Computed values

DFT (PBEsol) predicts that atomic O_ads on the (111) face of Cu (Fm-3m) (unreconstructed, with the B step (close-packed, with a triangular microfacet), on the vicinal (332) surface with terraces 11.7 Å wide, one O per 7.6 Å of step, with O at the step, bonded to 1 Cu of the step's edge) has a z − z(unrelaxed step edge) of 1.30 angstrom, a signed horizontal distance from the ideal, unrelaxed step edge (downhill positive) of 0.80 angstrom and a shortest O-Cu interatomic distance of 1.69 angstrom.
DFT (PBEsol) predicts that cadmium as a solute on the (111) face of Pd (Fm-3m) (unreconstructed, with the A step (close-packed, with a square microfacet), on the vicinal (557) surface with terraces 13.4 Å wide, one Cd per 8.2 Å of step, with Cd attached to the step as an adatom) has a z − z(unrelaxed step edge) of 0.02 angstrom, a signed horizontal distance from the ideal, unrelaxed step edge (downhill positive) of 2.29 angstrom and a shortest Cd-Pd interatomic distance of 2.72 angstrom.
DFT (PBEsol) predicts that adsorbed atomic Cl on the (111) surface of Ag (Fm-3m) (unreconstructed, with the B step (close-packed, with a triangular microfacet), on the vicinal (332) surface with terraces 13.2 Å wide, one Cl per 8.6 Å of step, with Cl at the step, in an fcc hollow, bonded to 2 Ag of the step's edge and 1 Ag of the terrace) has a z − z(unrelaxed step edge) of 1.86 angstrom, a signed horizontal distance from the ideal, unrelaxed step edge (downhill positive) of -0.59 angstrom and a shortest Cl-Ag interatomic distance of 2.53 angstrom.
DFT (PBEsol) gives the solute In on the (110) surface of Mo (Im-3m) (unreconstructed, with the step along [1-11], on the vicinal (5 4 -1) surface with terraces 11.5 Å wide, one In per 8.1 Å of step, with In in place of a top-layer Mo atom at the step's foot) a z − z(unrelaxed step edge) of -1.71 angstrom, a signed horizontal distance from the ideal, unrelaxed step edge (downhill positive) of 1.58 angstrom and a shortest In-Mo interatomic distance of 2.74 angstrom.